Calculations on orthorhombic perovskite sodium iron trifluoride with r²SCAN+U yield a max. AM spin splitting of 0.01 eV, a mean altermagnetic band splitting of 0.003 eV and a stabilization energy of the best altermagnetic state over the best non-altermagnetic state of 3.5 meV per magnetic atom. Calculations on Mn4CBr4 (I-4, tetragonal) with r²SCAN+rVV10 yield a max. AM spin splitting of 0.32 eV, a mean altermagnetic band splitting of 0.043 eV and a stabilization energy of the best altermagnetic state over the best non-altermagnetic state of 2.0 meV per magnetic atom. With r²SCAN+U, we obtain for MnGaO2(OH)2 (Fdd2, orthorhombic) a max. AM spin splitting of 0.29 eV, a mean altermagnetic band splitting of 0.106 eV and a stabilization energy of the best altermagnetic state over the best non-altermagnetic state of 5.8 meV per magnetic atom. Calculations on Co2I3Cl (P42nm, tetragonal) with r²SCAN+rVV10 yield a max. AM spin splitting of 0.08 eV, a mean altermagnetic band splitting of 0.010 eV and a stabilization energy of the best altermagnetic state over the best non-altermagnetic state of 0.0 meV per magnetic atom. Calculations on FeVO4 (iron vanadate) (I41md, tetragonal) with r²SCAN+U yield a max. AM spin splitting of 0.62 eV, a mean altermagnetic band splitting of 0.107 eV and a stabilization energy of the best altermagnetic state over the best non-altermagnetic state of 26.4 meV per magnetic atom. With r2SCAN, we obtain for AgMnSeI (Cc) a max. AM spin splitting of 0.36 eV, a mean altermagnetic band splitting of 0.080 eV and a stabilization energy of the best altermagnetic state over the best non-altermagnetic state of 7.0 meV per magnetic atom. Calculations on Mn4SeS3 (P-6m2, hexagonal) with r2SCAN yield a max. AM spin splitting of 0.32 eV, a mean altermagnetic band splitting of 0.062 eV and a stabilization energy of the best altermagnetic state over the best non-altermagnetic state of 58.0 meV per magnetic atom. With r²SCAN+U, we obtain for CrVO4 (Pnma) a max. AM spin splitting of 0.09 eV, a mean altermagnetic band splitting of 0.015 eV and a stabilization energy of the best altermagnetic state over the best non-altermagnetic state of 0.4 meV per magnetic atom. With r²SCAN+U, we obtain for Sr2VMoO6 (P21/c) a max. AM spin splitting of 0.24 eV, a mean altermagnetic band splitting of 0.060 eV and a stabilization energy of the best altermagnetic state over the best non-altermagnetic state of 8.9 meV per magnetic atom. Calculations on NiPdF4 (P-421m) with r²SCAN+U yield a max. AM spin splitting of 0.33 eV, a mean altermagnetic band splitting of 0.046 eV and a stabilization energy of the best altermagnetic state over the best non-altermagnetic state of 5.4 meV per magnetic atom. Calculations on Co3MnF12 (C2/c) with r²SCAN+U yield a max. AM spin splitting of 0.45 eV, a mean altermagnetic band splitting of 0.166 eV and a stabilization energy of the best altermagnetic state over the best non-altermagnetic state of 9.4 meV per magnetic atom. Calculations on Mg4Ni2SiO8 (I4/mmm, tetragonal) with r²SCAN+U yield a max. AM spin splitting of 0.63 eV, a mean altermagnetic band splitting of 0.077 eV and a stabilization energy of the best altermagnetic state over the best non-altermagnetic state of 26.4 meV per magnetic atom.